{"formula": "Sc4Fe3In16", "sg": "P4/mmm, no. 123", "xc": "DFT (r2SCAN)", "states at the Fermi level [per eV per atom]": 0.43}
{"formula": "ThOsSi3", "sg": "I4mm, no. 107", "xc": "DFT (r2SCAN)", "states at the Fermi level [per eV per atom]": 0.29}
{"formula": "BaCa2RhIn", "sg": "P4/mmm, no. 123", "xc": "DFT (r2SCAN)", "states at the Fermi level [per eV per atom]": 0.48}
{"formula": "Ba3In3Al", "sg": "C2/m, no. 12", "xc": "DFT (r2SCAN)", "states at the Fermi level [per eV per atom]": 0.51}
{"formula": "CuAl3", "sg": "Pnma, no. 62", "xc": "DFT (r2SCAN)", "states at the Fermi level [per eV per atom]": 0.30}
{"formula": "Sc4Ir2Al", "sg": "R-3m", "xc": "DFT (r2SCAN)", "states at the Fermi level [per eV per atom]": 0.53}
{"formula": "LaCu2Zn2", "sg": "I4/mmm", "xc": "DFT (r2SCAN)", "states at the Fermi level [per eV per atom]": 0.64}
{"formula": "SrLa2InO", "sg": "P4/mmm", "xc": "r2SCAN+rVV10", "states at the Fermi level [per eV per atom]": 0.42}
{"formula": "Er3Ni6Si2", "sg": "Im-3m, no. 229", "xc": "DFT (r2SCAN)", "states at the Fermi level [per eV per atom]": 0.25}
{"formula": "Sc5Pt4Cu", "sg": "P4/mmm", "xc": "DFT (r2SCAN)", "states at the Fermi level [per eV per atom]": 0.53}
{"formula": "YIrCu4", "sg": "F-43m, no. 216", "xc": "DFT (r2SCAN)", "states at the Fermi level [per eV per atom]": 0.68}
{"formula": "CaCr2Al20", "sg": "Fd-3m, no. 227", "xc": "DFT (r2SCAN)", "states at the Fermi level [per eV per atom]": 0.34}
{"formula": "Nb3AuC", "sg": "Cmcm, no. 63", "xc": "DFT (r2SCAN)", "states at the Fermi level [per eV per atom]": 0.69}
{"formula": "CaScAgSn", "sg": "F-43m, no. 216", "xc": "DFT (r2SCAN)", "states at the Fermi level [per eV per atom]": 0.53}
{"formula": "ScCd7", "sg": "Cmcm, no. 63", "xc": "DFT (r2SCAN)", "states at the Fermi level [per eV per atom]": 0.42}
{"formula": "Ba2Zn3Al", "sg": "Fmmm, no. 69", "xc": "DFT (r2SCAN)", "states at the Fermi level [per eV per atom]": 0.82}